Simulation summary

| Formula | Symmetry | Case | Theory | Result | experimental value |
|---|---|---|---|---|---|
| rhodonite (MnSiO3) | - | (1-11) surface | r2SCAN+U | E_surf 0.83 J m⁻² | - |
| α-KrF2 | - | - | r2SCAN+rVV10 | rigidity modulus 9 GPa; Young's modulus (Y) 23 GPa | - |
| Ga2SiTe | I-42d | - | HSE06+D3 | enthalpy of formation -0.16 eV/atom | - |
| garnet-type La3Sc2Ga3O12 | - | - | r2SCANh | atomic volume 13.2 Å³ per atom | - |
| InTe | P63/mmc, hexagonal | (20-23) surface | r2SCAN+rVV10 | workfunction 4.43 eV | - |
| IrP2 | Fdd2, orthorhombic | wavelength: 630, thickness: 600, diameter: 10, bias: 0.5, gap: HSE06, bands: semilocal | a photodiode's simulation (drift-diffusion, with HSE06's gap and AMSET on r2SCAN's bands) | photodiode cut-off frequency 18.81 GHz; QE (λ = 630 nm) 56 %; product of 3 dB bandwidth and QE 10.44 GHz | - |
| CuGaGeSiAs4 | I-4, tetragonal | - | HSE | calculated band gap 1.09 eV | - |
| TaC | P63/mmc, hexagonal | - | r²SCAN | ρ_calc 14.44 g/cm³; energy relative to competing phases 8 meV per atom; cohesive energy 8.47 eV/atom; electronic DOS g(E_F) 0.25 per eV per atom | TaC (NaCl-type, Fm-3m): cohesive energy 8.485 eV per atom; TaC (face-centred cubic, Fm-3m): density 14.4 g/cm³ (theoretical density) |
| Ca2ScN2 | P-3m1, trigonal | spin-orbit: if heavy | r²SCAN | electrical resistivity due to phonon scattering at 300 K along the least resistive direction 4.13 μΩ cm; resistivity anisotropy ρ_max/ρ_min 102.84; phonon contribution to the resistivity at 77 K from Ziman's formula with the r2SCAN functional and any spin-orbit coupling (SOC) correction 0.44 μΩ cm; temperature coefficient of the phonon-limited resistivity at 300 K (r2SCAN, with any spin-orbit correction) 0.435 % per K; τ_Drude (300 K, r2SCAN, SOC-corrected where applicable) 122.4 fs; Drude plasma frequency from r2SCAN, SOC-corrected where applicable 2.55 eV | - |
| Ni2Mn2Cr2O9 | P-3c1, trigonal | - | r2SCAN+U | atomic volume 9.5 Å³ per atom | - |
| ordered Ga0.5Al1.5Se3 | P6, hexagonal | - | r²SCAN | rigidity modulus 6 GPa; Young's modulus (Y) 15 GPa | - |
| LuCuO3 | Pnma, orthorhombic | - | r2SCAN+U | ρ_calc 8.76 g/cm³; energy relative to competing phases 72 meV per atom | - |